First-principles data

Crystal & Space group & Case & Method & Average nearest-neighbor outward relaxation at the defect site [Å] & Largest displacement magnitude among host-lattice atoms [Å] \\
\hline
GeSiO$_4$ & Cmmm & neutral vacant Ge site, supercell of 24 atoms & r2SCAN & 0.077 & 0.113 \\
In$_3$Al$_3$P$_5$As & P3m1 & neutral vacant Al site (site 2 of 3), supercell of 36 atoms & PBEsol & -0.053 & 0.497 \\
Mg3Sb2 & P-3m1 & neutral Sb vacancy, under -1.5% of biaxial strain in the (0001) plane, 45-atom cell & PBEsol & -0.070 & 0.554 \\
HgZnS$_2$ & R3m & neutral vacant S site (next to 3 Hg and 1 Zn), supercell of 28 atoms & r2SCAN & -0.346 & 0.652 \\
CaGa2S4 & Cccm & neutral Ga-on-Ca antisite, 28-atom cell & PBEsol & -0.040 & 0.053 \\
In4AsSb3 & P-4m2 & neutral Sb vacancy (site 1 of 2), 32-atom cell & PBE & -0.052 & 0.720 \\
wurtzite boron monoarsenide & P6$_3$mc & neutral antisite B on the As sublattice, supercell of 36 atoms & PBE & -0.248 & 0.256 \\
AlGaMgO$_4$ & R3m & neutral antisite Al on the Ga sublattice, supercell of 28 atoms & PBE & -0.056 & 0.065 \\